{"compound": "Na2PdAs2", "space_group": "Cmcm", "system": "(100) facet, 12.0 Å slab", "method": "GGA-PBE", "IP [eV]": 3.12}
{"compound": "Cd2PI", "space_group": "P3m1", "system": "(11-20) facet, 8.7 Å slab", "method": "r2SCAN meta-GGA", "IP [eV]": 5.45}
{"compound": "zinc-blende BP", "space_group": "F-43m", "system": "(110) surface, 11.2 Å film", "method": "r2SCAN+D3(BJ)", "IP [eV]": 5.74}
{"compound": "TaSiC2", "space_group": "P63mc", "system": "(10-10) facet, 5.5 Å slab", "method": "GGA-PBEsol", "IP [eV]": 5.18}
{"compound": "indium(I) chloride", "system": "thin film exposing the (001) face, ~9 Å thick, outermost In replaced by Li", "method": "HSE06 hybrid DFT", "IP [eV]": 6.33}
{"compound": "InGaSe2", "space_group": "P63mc", "system": "sheet, 3 layers", "method": "r2SCAN+rVV10", "remark": "doubtful", "IP [eV]": 5.34}
{"compound": "h-magnesium oxide", "system": "(11-20) facet, 8.8 Å slab", "measured": "MgO (Fm-3m): ionisation energy = 9.1 eV (UPS)", "method": "HSE06@PBE", "IP [eV]": 6.59}
{"compound": "InGaPSb", "space_group": "P3m1", "system": "(11-20) facet, 4.2 Å slab", "method": "GGA-PBEsol", "IP [eV]": 5.28}
{"compound": "ZrSSe", "space_group": "P-3m1", "system": "nanosheet, 3-layer", "method": "r2SCAN+rVV10", "remark": "doubtful", "IP [eV]": 6.26}
{"compound": "strontium telluride", "system": "thin film exposing the (110) face, ~9 Å thick, outermost Sr replaced by Zn", "method": "DFT-LDA", "IP [eV]": 5.82}
{"compound": "Ba2CdAs2", "space_group": "Cmc21", "system": "(100) facet, 4.6 Å slab", "method": "HSE06@PBE", "IP [eV]": 2.97}
{"compound": "SiHfO4", "space_group": "P4/nbm", "system": "(100) facet, 7.5 Å slab", "method": "HSE06@PBE", "IP [eV]": 8.81}